First-principles data

formula, space group, case, method, result
ZrTi2, P6/mmm, (10-11) facet, r2SCAN meta-GGA, surface energy 1.84 J/m²
Ta2Nb3Mo2, R-3m, -, r2SCAN meta-GGA, energy of formation -0.11 eV per atom